Calculated properties

Calculations on Mn3Pt4Cu (P4/mmm, no. 123) with HSE06 hybrid DFT (remark: not the ground state; doubtful: it relaxed to a cell whose proportions differ from the given one's by over 8%) yield a density of states within about 0.2 eV of the Fermi energy of 0.209 states/eV per atom, a spin polarization near the Fermi level of -11.57 % and a largest local magnetic moment (spin contribution) of 4.385 μ_B. With DFT (PBEsol), we obtain for BaLaTi2C5 (P4/mmm) a second-order elastic constant C33 of 145.5 GPa, a second-order elastic constant C44 of 56.18 GPa, a Poisson's ratio (Voigt–Reuss–Hill average) of 0.307, a longitudinal wave velocity of the polycrystalline aggregate of 6.152 km s⁻¹, an isotropic aggregate V_S of 3.247 km s⁻¹ and a θ_D^el of 435.4 K.